First-principles data

Crystal; System; Theory; Remark; Core-level As 3d5/2 binding energy (from the vacuum level of the adsorbate-free surface, calibrated to one measured line) [eV]
clean In₀.₅Ga₀.₅As(110) slab; "surface As atom (bonded to Ga, and to O and Ru of the adsorbate; 1.5 Å above the adsorbate-free surface's top heavy atom) beside intact adsorbed RuO4, adsorption density 0.69 nm⁻²"; PBEsol ΔSCF on r2SCAN+rVV10 geometries; "its lab check passed, but had no case like this; the alloy is an ordered stand-in; its calibration, in a metal, may not carry over; a bond of the surface opens; less sure, as electrons probably drifted into a level that the hole pulls down"; 46.71
clean GaAs(110) slab; "surface As atom (bonded to 3 Ga, and to Ga of the adsorbate; 0.2 Å below the adsorbate-free surface's top heavy atom) beside intact adsorbed GaEt3, adsorption density 0.74 nm⁻²"; r2SCAN ΔSCF on r2SCAN+rVV10 geometries; "its lab check passed, but had no case like this; its calibration, in a metal, may not carry over; at best metastable, as a reacted form is lower"; 45.71